## cubic GaAs, As–Sn complex (As_Ga–Sn_Ga), charge 0, spin 1/2, about Cs symmetry, nucleus: As with 3 Ga at 2.44 to 2.45 Å and 1 As at 2.51 Å, 2.51 Å from the atom with the most spin
PBEsol on HSE06 geometries results
remark: the isotropic part lacks core polarization; in a test radical the isotropic part was over 25% off the all-electron value
⁷⁵As isotropic hyperfine coupling constant a_iso: 62.8 MHz
axial component T of the As-75 hyperfine tensor (A∥ = a_iso + 2T): 22.6 MHz